Relaxed structures from a DFT study of P on As's site at the Ga core of the 30° Shockley partial in GaAs (F-43m)

They can include metastable forms and reference structures, such as a clean host or a free molecule. Learned potentials proposed many of the starting structures, and made any amorphous part.

The defect in the dipole's cell (As287Ga288P, charge +2), relaxed in r2SCAN:
576
Lattice="21.4436 -19.6645 0.9696 20.3312 19.6645 -0.8532 0 0 16.0337" pbc="T T T"
As 12.494 9.4 -0.358
Ga 28.724 10.22 -0.282
As 17.195 6.132 -0.181
Ga 26.451 6.947 -0.199
As 19.487 9.395 -0.165
As 26.425 9.393 -0.206
Ga 14.828 10.208 -0.235
Ga 21.802 10.209 -0.158
As 14.853 12.672 -0.214
Ga 24.113 13.478 -0.153
As 21.915 2.852 -0.062
Ga 17.261 3.681 -0.113
Ga 24.213 3.676 -0.089
As 24.151 6.125 -0.144
Ga 19.513 6.943 -0.148
As 21.803 12.663 -0.127
Ga 17.185 13.484 -0.138
As 17.246 15.945 -0.055
As 24.135 15.931 -0.081
Ga 19.581 16.777 -0.027
As 12.97 -0.459 0.143
As 19.736 -0.414 0.076
Ga 15.215 0.412 0.057
Ga 22.038 0.402 0.064
Ga 12.99 -2.919 0.287
Ga 26.873 -2.866 0.252
As 29.293 -6.946 0.406
As 31.634 -3.605 0.396
Ga 10.731 -6.304 0.468
Ga 31.621 -6.098 0.5
As 10.758 -3.896 0.474
As 8.395 -7.012 0.597
Ga 6.099 -2.903 0.716
Ga 33.988 -2.884 0.812
As 6.137 -0.429 0.855
Ga 3.899 0.441 0.961
As 34.267 -0.406 1.141
As 41.207 -0.422 1.097
Ga 38.921 0.422 1.154
As 4.219 2.882 1.198
Ga 6.582 3.682 1.265
As 6.636 6.139 1.369
Ga 34.484 3.772 1.459
As 34.529 6.204 1.515
Ga 32.221 0.735 1.577
P 32.232 3.042 1.647
Ga 8.982 6.919 1.559
Ga 11.327 10.236 1.621
As 11.428 2.805 1.683
As 13.689 6.126 1.724
Ga 29.912 6.992 1.682
As 29.897 9.429 1.701
As 9.581 -0.624 1.762
Ga 13.744 3.67 1.8
Ga 27.656 3.701 1.842
As 27.622 6.147 1.799
Ga 16.016 6.942 1.807
As 15.999 9.4 1.783
As 22.959 9.391 1.843
Ga 18.324 10.211 1.836
Ga 25.267 10.205 1.806
As 25.262 12.654 1.833
As 18.435 2.857 1.915
As 25.379 2.856 1.923
Ga 20.744 3.674 1.927
As 20.678 6.125 1.865
Ga 22.987 6.941 1.857
As 18.338 12.669 1.867
Ga 20.659 13.486 1.888
Ga 25.54 0.408 2.04
As 20.708 15.942 1.968
Ga 23.025 16.774 1.952
As 16.282 -0.416 2.117
As 23.24 -0.419 2.069
As 30.162 -0.386 2.056
Ga 11.766 0.393 2.076
Ga 18.579 0.409 2.076
As 18.732 -16.782 2.194
Ga 21.051 -15.951 2.167
As 21.11 -13.497 2.245
As 21.052 -3.683 2.197
Ga 16.413 -2.868 2.219
Ga 23.364 -2.871 2.203
Ga 16.512 -12.662 2.298
Ga 23.434 -12.681 2.258
As 16.505 -10.216 2.328
As 23.456 -10.223 2.289
Ga 18.817 -9.401 2.287
Ga 25.782 -9.413 2.336
As 18.794 -6.95 2.273
As 25.779 -6.951 2.312
Ga 14.159 -6.156 2.35
Ga 21.107 -6.136 2.26
As 14.12 -3.704 2.306
As 28.079 -3.667 2.299
Ga 28.107 -6.137 2.386
Ga 9.556 -3.011 2.405
Ga 30.416 -2.854 2.353
As 30.448 -10.268 2.488
Ga 11.878 -9.435 2.463
As 11.864 -6.996 2.493
As 32.789 -6.948 2.542
Ga 7.234 -6.202 2.613
Ga 35.129 -6.165 2.747
As 7.25 -3.759 2.666
Ga 7.491 0.411 2.743
As 35.174 -3.693 2.824
Ga 37.53 -2.891 2.92
As 2.827 -0.426 2.969
Ga 0.545 0.423 3.026
As 37.71 -0.423 3.126
Ga 35.449 0.476 3.188
As 7.796 2.823 3.258
As 35.601 2.919 3.435
Ga 33.39 6.994 3.549
Ga 10.171 3.58 3.61
Ga 31.073 3.775 3.628
As 10.164 6.065 3.596
As 31.079 6.203 3.67
Ga 12.493 6.921 3.702
As 12.494 9.398 3.653
Ga 28.735 10.226 3.719
As 14.929 2.851 3.848
As 17.189 6.124 3.828
Ga 26.455 6.956 3.807
As 19.488 9.394 3.843
As 26.431 9.403 3.8
Ga 14.824 10.215 3.773
As 14.843 12.683 3.797
As 21.918 2.854 3.942
As 28.821 2.898 3.854
Ga 17.253 3.67 3.899
Ga 24.213 3.679 3.919
As 24.155 6.129 3.86
Ga 19.509 6.939 3.861
Ga 21.805 10.211 3.851
As 21.815 12.667 3.88
Ga 17.176 13.487 3.87
Ga 24.129 13.487 3.854
As 24.18 15.945 3.924
Ga 28.952 0.465 4.033
As 17.227 15.947 3.953
Ga 19.559 16.776 3.981
As 19.772 -0.418 4.07
As 26.688 -0.423 4.081
Ga 15.06 0.408 4.09
Ga 22.064 0.404 4.054
As 22.184 -16.782 4.164
Ga 24.516 -15.954 4.179
Ga 17.596 -15.94 4.211
As 17.582 -3.69 4.219
As 24.545 -3.687 4.23
Ga 19.883 -2.869 4.19
As 12.735 -0.438 4.198
As 17.643 -13.49 4.29
As 24.584 -13.5 4.266
Ga 19.96 -12.674 4.257
Ga 26.917 -12.692 4.332
As 19.97 -10.22 4.289
Ga 15.354 -9.41 4.345
Ga 22.289 -9.407 4.289
As 15.33 -6.964 4.338
As 22.273 -6.952 4.273
Ga 17.635 -6.141 4.279
Ga 24.595 -6.145 4.301
Ga 12.942 -2.885 4.298
Ga 26.866 -2.877 4.27
As 13.051 -10.241 4.432
As 26.949 -10.23 4.354
As 29.292 -6.949 4.419
As 31.642 -3.621 4.433
Ga 29.282 -9.426 4.466
Ga 10.672 -6.14 4.484
Ga 31.622 -6.113 4.516
As 10.638 -3.663 4.497
As 8.385 -6.994 4.602
Ga 6.169 -2.905 4.718
Ga 34.001 -2.89 4.834
As 6.412 -0.441 4.814
Ga 4.086 0.414 4.932
As 41.126 -0.422 5.107
As 34.267 -0.422 5.171
Ga 38.839 0.427 5.171
As 4.248 2.87 5.197
Ga 6.598 3.672 5.258
As 6.646 6.133 5.365
Ga 34.537 3.783 5.492
As 34.535 6.212 5.542
Ga 8.987 6.919 5.561
Ga 11.328 10.237 5.631
Ga 32.2 0.664 5.66
As 11.387 2.782 5.715
As 32.217 3.045 5.671
As 13.678 6.109 5.737
Ga 29.907 6.987 5.698
As 29.897 9.425 5.702
Ga 13.725 3.645 5.818
As 27.614 6.151 5.807
Ga 16.008 6.933 5.815
As 15.996 9.394 5.787
Ga 18.322 10.208 5.842
Ga 25.265 10.2 5.815
As 25.257 12.647 5.847
As 18.441 2.856 5.921
As 25.373 2.857 5.928
Ga 20.748 3.672 5.934
Ga 27.652 3.709 5.866
As 20.681 6.123 5.872
Ga 22.989 6.938 5.865
As 22.959 9.388 5.851
As 18.339 12.666 5.869
Ga 20.66 13.486 5.889
Ga 23.03 16.78 5.943
Ga 18.597 0.407 6.047
As 20.712 15.943 5.962
As 16.307 -0.422 6.064
As 23.206 -0.423 6.081
As 30.12 -0.418 6.081
Ga 25.493 0.407 6.06
As 18.707 -16.781 6.204
Ga 21.034 -15.951 6.175
As 21.046 -3.686 6.209
Ga 16.414 -2.873 6.211
Ga 23.356 -2.874 6.213
As 21.101 -13.498 6.255
Ga 16.514 -12.655 6.315
Ga 23.424 -12.679 6.268
As 16.506 -10.21 6.344
As 23.45 -10.223 6.298
Ga 18.818 -9.4 6.299
Ga 25.777 -9.417 6.347
As 25.771 -6.957 6.323
As 18.792 -6.949 6.287
Ga 14.164 -6.161 6.343
Ga 21.104 -6.139 6.272
As 14.122 -3.71 6.283
As 28.063 -3.681 6.316
Ga 11.629 0.381 6.272
Ga 11.878 -9.442 6.436
As 11.867 -7.003 6.432
Ga 28.099 -6.148 6.4
Ga 30.397 -2.877 6.383
As 30.45 -10.268 6.495
As 32.789 -6.949 6.558
Ga 7.228 -6.215 6.631
Ga 9.524 -3.01 6.622
As 7.226 -3.776 6.712
Ga 35.125 -6.154 6.765
As 35.165 -3.684 6.858
Ga 37.521 -2.885 6.936
As 2.856 -0.417 6.903
Ga 7.351 0.431 6.942
Ga 0.566 0.423 6.973
As 37.669 -0.418 7.161
As 9.518 -0.617 7.252
Ga 35.386 0.463 7.291
As 7.759 2.849 7.286
As 35.602 2.91 7.477
Ga 10.149 3.597 7.632
As 10.155 6.076 7.608
Ga 33.375 7.013 7.572
Ga 31.04 3.784 7.734
As 31.064 6.215 7.691
Ga 12.489 6.924 7.712
As 12.494 9.399 7.661
Ga 28.726 10.215 7.724
As 17.196 6.131 7.834
Ga 26.451 6.947 7.825
As 26.426 9.392 7.81
Ga 14.827 10.211 7.779
As 14.852 12.676 7.799
As 14.951 2.849 7.855
As 28.794 2.891 7.871
Ga 17.263 3.68 7.903
Ga 24.214 3.674 7.933
As 24.151 6.123 7.871
Ga 19.515 6.942 7.869
As 19.488 9.395 7.851
Ga 21.803 10.208 7.859
As 21.803 12.662 7.888
Ga 17.185 13.486 7.874
Ga 24.113 13.478 7.863
As 24.135 15.931 7.933
Ga 28.91 0.452 8.041
As 21.915 2.851 7.953
As 17.246 15.944 7.951
Ga 19.579 16.778 7.982
As 19.733 -0.416 8.087
As 26.65 -0.425 8.075
Ga 15.219 0.411 8.074
Ga 22.034 0.401 8.072
As 22.187 -16.784 8.159
Ga 24.521 -15.958 8.175
Ga 17.589 -15.946 8.234
As 17.566 -3.684 8.229
As 24.534 -3.693 8.239
Ga 19.87 -2.866 8.199
As 12.972 -0.459 8.16
As 17.641 -13.494 8.304
As 24.586 -13.503 8.265
Ga 19.956 -12.677 8.27
Ga 26.922 -12.703 8.334
As 19.97 -10.224 8.299
Ga 22.287 -9.411 8.3
As 15.316 -6.954 8.35
As 22.27 -6.957 8.282
Ga 17.624 -6.136 8.289
Ga 24.589 -6.149 8.311
Ga 12.99 -2.919 8.303
Ga 26.848 -2.875 8.282
As 13.03 -10.209 8.444
As 26.949 -10.239 8.361
Ga 15.342 -9.402 8.357
As 29.29 -6.952 8.431
Ga 29.282 -9.428 8.474
Ga 10.731 -6.305 8.483
Ga 31.619 -6.101 8.528
As 10.759 -3.897 8.49
As 31.644 -3.613 8.452
As 8.396 -7.016 8.606
Ga 6.1 -2.904 8.732
Ga 34 -2.814 8.865
As 6.136 -0.43 8.868
Ga 3.899 0.441 8.971
As 41.201 -0.421 9.093
Ga 38.912 0.419 9.149
As 4.218 2.882 9.213
As 34.138 -0.362 9.252
Ga 6.582 3.681 9.281
As 6.636 6.139 9.386
Ga 34.485 3.768 9.519
As 34.53 6.203 9.549
Ga 8.982 6.919 9.576
Ga 11.328 10.238 9.64
As 11.429 2.805 9.7
As 32.188 3.007 9.706
As 13.69 6.125 9.741
Ga 29.897 7.015 9.708
As 29.892 9.446 9.715
As 9.58 -0.624 9.778
Ga 13.745 3.669 9.817
As 27.617 6.144 9.821
Ga 16.017 6.942 9.822
As 16 9.4 9.796
Ga 25.268 10.205 9.824
As 25.262 12.654 9.849
As 18.438 2.857 9.933
As 25.375 2.856 9.946
Ga 20.749 3.672 9.947
Ga 27.661 3.695 9.9
As 20.68 6.124 9.883
Ga 22.99 6.939 9.876
As 22.961 9.39 9.86
Ga 18.325 10.212 9.851
As 18.338 12.669 9.881
Ga 20.659 13.487 9.902
As 30.036 -0.415 10.03
As 20.707 15.943 9.979
Ga 23.025 16.774 9.966
As 16.286 -0.415 10.134
As 23.208 -0.424 10.087
Ga 11.766 0.391 10.093
Ga 18.585 0.409 10.094
Ga 25.495 0.406 10.07
As 18.728 -16.786 10.211
Ga 21.045 -15.955 10.181
As 21.043 -3.687 10.214
Ga 16.414 -2.867 10.235
Ga 23.352 -2.875 10.222
As 21.107 -13.501 10.261
Ga 16.505 -12.657 10.323
Ga 23.429 -12.686 10.275
As 16.505 -10.212 10.348
As 23.45 -10.23 10.306
Ga 18.816 -9.401 10.305
As 18.791 -6.951 10.291
As 25.765 -6.964 10.33
Ga 21.103 -6.139 10.278
As 14.121 -3.702 10.323
As 28.046 -3.691 10.321
Ga 25.775 -9.422 10.353
Ga 14.16 -6.154 10.367
Ga 28.089 -6.15 10.406
Ga 9.556 -3.012 10.421
Ga 30.36 -2.838 10.366
Ga 32.162 0.664 10.392
As 30.449 -10.268 10.506
Ga 11.877 -9.431 10.483
As 11.864 -6.992 10.51
As 32.794 -6.948 10.563
Ga 7.235 -6.206 10.627
As 7.251 -3.762 10.681
Ga 35.133 -6.159 10.763
As 35.192 -3.697 10.84
Ga 7.488 0.41 10.759
Ga 37.547 -2.891 10.936
As 2.828 -0.426 10.978
Ga 0.547 0.423 11.028
As 37.782 -0.435 11.137
Ga 35.508 0.382 11.211
As 7.795 2.822 11.274
As 35.619 2.864 11.459
Ga 10.17 3.579 11.626
As 10.164 6.065 11.613
Ga 33.381 7.005 11.573
Ga 31.077 3.858 11.727
As 31.054 6.268 11.702
Ga 12.493 6.921 11.719
As 12.495 9.397 11.67
Ga 28.734 10.229 11.741
As 17.19 6.125 11.844
Ga 26.457 6.957 11.83
As 26.431 9.404 11.819
Ga 14.826 10.211 11.789
As 14.849 12.676 11.809
As 14.93 2.852 11.865
As 28.843 2.866 11.879
Ga 17.255 3.671 11.916
Ga 24.219 3.676 11.945
As 24.158 6.128 11.881
Ga 19.511 6.94 11.878
As 19.488 9.395 11.859
Ga 21.805 10.212 11.867
As 21.814 12.669 11.896
Ga 17.18 13.482 11.888
Ga 24.128 13.488 11.871
As 24.177 15.947 11.941
Ga 28.911 0.39 12.049
As 21.922 2.854 11.965
As 17.237 15.94 11.97
Ga 19.566 16.773 11.998
As 19.773 -0.417 12.095
As 26.634 -0.425 12.103
Ga 15.063 0.408 12.107
Ga 22.064 0.405 12.085
As 22.183 -16.782 12.178
Ga 17.584 -15.952 12.232
Ga 24.514 -15.954 12.194
As 17.582 -3.688 12.237
As 24.53 -3.696 12.248
Ga 19.883 -2.868 12.21
As 12.737 -0.437 12.215
As 17.644 -13.497 12.306
As 24.585 -13.5 12.282
Ga 19.957 -12.677 12.274
Ga 26.918 -12.691 12.349
As 19.969 -10.223 12.306
Ga 22.286 -9.41 12.307
As 22.267 -6.956 12.291
Ga 17.636 -6.138 12.297
Ga 24.586 -6.15 12.319
Ga 12.943 -2.884 12.315
Ga 26.842 -2.872 12.287
As 26.951 -10.229 12.371
Ga 15.355 -9.403 12.364
As 15.332 -6.958 12.356
As 29.298 -6.943 12.433
As 31.658 -3.592 12.429
As 13.053 -10.23 12.451
Ga 29.285 -9.419 12.482
Ga 10.672 -6.137 12.501
Ga 31.625 -6.082 12.525
As 10.638 -3.66 12.514
As 8.385 -6.991 12.621
Ga 6.168 -2.907 12.734
Ga 34.041 -2.857 12.846
As 6.407 -0.442 12.83
Ga 4.081 0.414 12.948
Ga 32.262 0.659 12.89
As 41.163 -0.426 13.123
As 34.387 -0.434 13.235
Ga 38.89 0.423 13.178
As 4.246 2.87 13.213
Ga 6.596 3.672 13.275
As 6.646 6.133 13.382
Ga 34.518 3.773 13.479
As 34.542 6.207 13.55
Ga 8.987 6.92 13.577
Ga 11.327 10.242 13.645
As 11.387 2.781 13.731
As 32.241 2.982 13.671
Ga 29.9 7.01 13.728
As 29.893 9.443 13.735
Ga 13.725 3.645 13.835
As 13.678 6.109 13.754
As 27.618 6.146 13.827
Ga 16.008 6.933 13.832
As 15.996 9.393 13.805
Ga 25.265 10.202 13.833
As 18.44 2.857 13.939
Ga 27.677 3.695 13.862
As 20.681 6.125 13.89
Ga 22.989 6.939 13.882
As 22.958 9.39 13.869
Ga 18.323 10.207 13.86
As 25.255 12.649 13.865
As 18.34 12.665 13.889
Ga 20.661 13.486 13.908
As 30.263 -0.349 14.011
As 25.388 2.858 13.957
Ga 20.748 3.674 13.953
As 20.712 15.944 13.983
Ga 23.03 16.781 13.963
As 16.307 -0.421 14.083
As 23.214 -0.42 14.117
Ga 18.598 0.409 14.07
Ga 25.504 0.408 14.095
As 18.718 -16.781 14.221
Ga 21.037 -15.95 14.193
As 21.047 -3.684 14.23
Ga 16.415 -2.872 14.229
Ga 23.358 -2.872 14.234
As 21.106 -13.497 14.27
Ga 16.514 -12.653 14.324
Ga 23.427 -12.676 14.284
As 23.453 -10.221 14.314
Ga 18.82 -9.398 14.316
As 25.777 -6.951 14.337
As 18.794 -6.947 14.305
Ga 21.106 -6.136 14.29
As 14.122 -3.707 14.301
As 28.076 -3.667 14.317
Ga 30.393 -2.792 14.341
Ga 11.627 0.38 14.289
As 16.51 -10.208 14.359
Ga 25.78 -9.412 14.362
Ga 14.164 -6.157 14.361
Ga 28.104 -6.133 14.407
As 30.451 -10.267 14.511
Ga 11.877 -9.434 14.452
As 11.867 -6.997 14.45
As 32.791 -6.943 14.565
Ga 9.523 -3.01 14.64
Ga 7.228 -6.215 14.651
As 7.225 -3.776 14.73
Ga 35.133 -6.168 14.779
As 35.188 -3.704 14.859
As 2.86 -0.417 14.927
Ga 37.539 -2.889 14.954
Ga 0.57 0.423 15.002
Ga 7.347 0.431 14.959
As 37.758 -0.428 15.18
Ga 35.503 0.462 15.224
As 9.515 -0.617 15.269
As 7.758 2.849 15.302
As 35.611 2.91 15.468
Ga 10.149 3.597 15.648
As 10.155 6.076 15.624
Ga 33.381 7.02 15.567
Ga 31.105 3.759 15.707
As 31.082 6.199 15.702
Ga 12.488 6.925 15.727
As 14.95 2.85 15.872
As 28.84 2.898 15.883
Ga 29.023 0.459 15.976
As 26.735 -0.412 16.093
As 22.19 -16.782 16.179
Ga 24.523 -15.957 16.194
Ga 17.595 -15.942 16.248
As 17.567 -3.682 16.248
Ga 19.872 -2.865 16.218
As 17.648 -13.491 16.314
As 24.588 -13.501 16.282
Ga 19.962 -12.673 16.284
As 19.975 -10.22 16.315
Ga 22.293 -9.405 16.316
As 22.279 -6.95 16.299
Ga 17.625 -6.134 16.307
Ga 24.599 -6.139 16.325
As 24.553 -3.682 16.255
Ga 26.924 -12.701 16.351
As 26.952 -10.235 16.377
Ga 15.345 -9.401 16.371
As 15.318 -6.953 16.366
As 13.033 -10.205 16.457
Ga 29.284 -9.425 16.489
